Calculated properties

nitrogen interstitial in the subsurface region of Ru(10-10) (most favorable subsurface site in the top 2.15 Å for the most weakly adsorbed atom at a coverage of 4.3 N atoms per nm² (3 per supercell), the rest left on the surface) was studied in BEEF-vdW on rescaled rev-vdW-DF2 geometries (remark: the same calculation in rev-vdW-DF2 missed its lab check on pure metals), where its energy difference ΔE with respect to N at the surface adsorption site equals 1.51 eV. Within r2SCAN+rVV10 on rescaled rev-vdW-DF2 geometries, subsurface interstitial N under the Si-terminated NbSi2(10-12) surface (the most weakly bound atom of an adsorbed layer of 4.9 N atoms/nm² (5 per cell), with the others left on the surface, most stable site up to 2.15 Å deep) (remark: the same calculation in rev-vdW-DF2 missed its lab check on pure metals) is found to have an energy difference ΔE with respect to N at the surface adsorption site of 0.64 eV. subsurface interstitial N under the Mo(100) surface (the most weakly bound atom of an adsorbed layer of 5.0 N atoms/nm² (4 per cell), with the others left on the surface, most stable site up to 2.15 Å deep) was studied in rev-vdW-DF2 (remark: this method missed its lab check on pure metals), where its energy difference ΔE with respect to N at the surface adsorption site equals 2.31 eV. interstitial nitrogen in the subsurface region of stepped Rh(211) (most favorable subsurface site in the top 2.15 Å for the most weakly adsorbed atom at a coverage of 9.9 N atoms per nm² (7 per supercell), the rest left on the surface) was studied in rev-vdW-DF2 (remark: this method missed its lab check on pure metals; a whole plane shifted sideways, so it may depend on the slab's size; reference state: metastable, as a structure with two adatoms bonded lies lower), where its energy difference ΔE with respect to N at the surface adsorption site equals 0.09 eV. Within rev-vdW-DF2, Si-terminated MnP-type RhSi(011) slab with N in a subsurface interstitial position (cell axes ordered b < a < c, 5.1 atoms/nm² of N (4 per cell), weakest-bound adatom at its most stable site with depth 2.15–4.3 Å, remaining adatoms on the surface) (remark: this method missed its lab check on pure metals; reference state: metastable, as a structure with another adatom moved lies lower) is found to have an energy difference ΔE with respect to N at the surface adsorption site of 0.87 eV.